Calculated properties

| crystal | case | functional | remark | result |
|---|---|---|---|---|
| third saddle point on the path by which the HF2⁻ anion cleaves the Si–N bond of the silicon nitride model compound Si(NH2)3-NHSi(NH2)3 in water | 3 further explicit waters, etchant at 1 mol/L, associative path; at this point: H transfer | ωB97M-V/SMD//B3LYP-D4 | - | Si-N Wiberg bond order (bond to the leaving group) 0.50; intrinsic atomic orbital charge on the central Si 1.75 e; intrinsic atomic orbital charge on the leaving N -0.97 e |
| an O vacancy with added N near the interface of amorphous HfO2 on amorphous InGa3Zn2O8 | 2.0 Å into the amorphous HfO2 from interface 1 | HSE06 hybrid DFT | one site in one model | net spin moment (charge state +2) 1 μB; length of the N atom's shortest bond, to O (charge state +2) 1.344 Å; intrinsic atomic orbital (IAO) charge of the N atom (charge state +2) -0.46 e; largest Hirshfeld spin of one atom, on N (charge state +2) 0.59 μB |
| amorphous InGaZnO4 (cooled at 270 K/ps) | O atom (bonded to 2 In and 2 Ga; to 1 In and 2 Ga without the defect; 2.88 Å from the defect) at an O vacancy (charge 0; the missing O was bonded to 2 In and 1 Ga; nearest metals In at 1.0 Å, In at 2.2 Å, Ga at 2.9 Å, Ga at 3.4 Å and Zn at 3.7 Å) | HSE06 on r2SCAN geometries | such values missed their lab check; a learned potential made the glass; the structure isn't a minimum in HSE06 | quadrupole coupling C_Q of ¹⁷O 2.13 MHz |
| bare Mo(110) surface | full inhibitor layer of pyridine (bound by pyridine → C5H4N* + ½ H2), surface cell area 1.54 nm², 4.6 molecules nm⁻² | r2SCAN+rVV10 | - | work function 2.59 eV |